indium gallium tin oxide InGaSnO₅ in P2/m, electron transport by HSE06+SOC => S (900 K, doping 1e+18 cm⁻³) -466 uV/K, S (900 K, doping 1e+19 cm⁻³) -272 uV/K, S (900 K, doping 1e+20 cm⁻³) -106 uV/K
Pb₂OF₂ in P4₂/nmc, electron transport by HSE06+SOC => S (900 K, doping 1e+18 cm⁻³) -570 uV/K, S (900 K, doping 1e+19 cm⁻³) -372 uV/K, S (900 K, doping 1e+20 cm⁻³) -186 uV/K, S (900 K, doping 1e+21 cm⁻³) -57 uV/K
magnesium niobium oxide MgNb₂O₄ in Pbcm, holes by r²SCAN+SOC => S (900 K, doping 1e+18 cm⁻³) 603 uV/K, S (900 K, doping 1e+19 cm⁻³) 406 uV/K, S (900 K, doping 1e+20 cm⁻³) 217 uV/K, S (900 K, doping 1e+21 cm⁻³) 84 uV/K
calcium silicide Ca₅Si₃ in I4/mcm, holes by r²SCAN+SOC (remark: The undoped crystal's own electrons and holes change the coefficient by 10 μV/K or more up to 10²¹ per cm³ at 300 K, up to 10²¹ at 600 K and up to 10²¹ at 900 K, and the second set's often at heavier doping and lower temperature too. Those values, of which some even have their sign reversed, hang on the overlap, and on giving electrons and holes the same relaxation time. r2SCAN can close a real gap. HSE06 gives these bands no gap) => S (900 K, doping 1e+18 cm⁻³) -33 uV/K, S (900 K, doping 1e+19 cm⁻³) -32 uV/K, S (900 K, doping 1e+20 cm⁻³) -27 uV/K, S (900 K, doping 1e+21 cm⁻³) 20 uV/K